formula  symmetry  system  method  remark  A_iso(²⁹Si) [MHz]  anisotropic ²⁹Si hyperfine constant b (A∥ = a + 2b) [MHz]
α-quartz SiO2  P3221  Sn on Si's site next to a vacancy of O, charge +1, spin 1/2, about C1 symmetry, nucleus: Si with 4 O at 1.60 to 1.62 Å, 3.31 Å from the atom with the most spin  DFT-HSE06  this charge is never the stable one; the isotropic part lacks core polarization  -22.9  -2.06
c-Si  -  substitutional niobium dopant, charge 0, spin 1/2, about D2d symmetry, nucleus: Si with 3 Si at 2.34 to 2.35 Å and 1 Nb at 2.51 Å, 2.51 Å from the atom with the most spin, mean of 4 alike  r²SCAN on HSE06 geometries  the isotropic part lacks core polarization  27.5  0.98